Simulation summary

At the r2SCAN level, CaMg7Cd24Te32 (010) (Fmm2) shows a surface energy σ of 0.30 J/m².
According to r2SCAN, W2Tc3Al (110) (P4/mmm) has a surface energy σ of 2.98 J/m².
At the r2SCAN level, SrPd2Tl2 (100) (Pnma) shows a surface energy σ of 0.68 J/m².
According to r2SCAN, Hf2Co3Ni4 (11-1) (C2/m) has a surface energy σ of 2.56 J/m².
At the r2SCAN level, Li3CuNb8O22 (010) (P1) shows a surface energy σ of 0.90 J/m².
According to r2SCAN, the (11-21) surface of Cu5Al (P-62m) has a surface energy σ of 1.68 J/m².
According to r2SCAN, YCuSe2 (102) (P2_1/c) has a surface energy σ of 0.39 J/m².
According to r2SCAN+rVV10, MgPtIn (110) (F-43m) has a surface energy σ of 1.17 J/m².
At the r2SCAN level, the (110) surface of Pb15MgTe16 (Im-3m) shows a surface energy σ of 0.30 J/m².
According to r2SCAN+rVV10, Cu4SiP8 (110) (I4_1/a) has a surface energy σ of 1.12 J/m².
At the r2SCAN+rVV10 level, GeI2Cl (11-2) (C2/m) shows a surface energy σ of 0.10 J/m².
At the r2SCAN+rVV10 level, A15 Mo3Si (210) shows a surface energy σ of 3.23 J/m².
At the r2SCAN level, La2Pd4GaGe3 (102) (P-4m2) shows a surface energy σ of 1.19 J/m².
According to r2SCAN, Pt2Mo-type MoNi2 (015) (Immm) (no spin) has a surface energy σ of 2.92 J/m².
According to r2SCAN+rVV10, FeAsS (001) (P2_1/c) (no spin) has a surface energy σ of 1.48 J/m².
According to r2SCAN, Cu2CdSiTeS3 (111) (Cm) has a surface energy σ of 0.41 J/m².